Hf2CoCuGe2 (P3m1) by DFT-r2SCAN → interband ε2 (3 eV) 17, interband ε2 (5 eV) 12
Ca3Au (Cmcm) by DFT-r2SCAN → interband ε2 (3 eV) 1.9, interband ε2 (5 eV) 3.8
Fe7GaN2 (Fm-3m) by DFT-r2SCAN → interband ε2 (3 eV) 16, interband ε2 (5 eV) 9.2
HfCrC (P-62m) by DFT-r2SCAN → interband ε2 (3 eV) 16, interband ε2 (5 eV) 12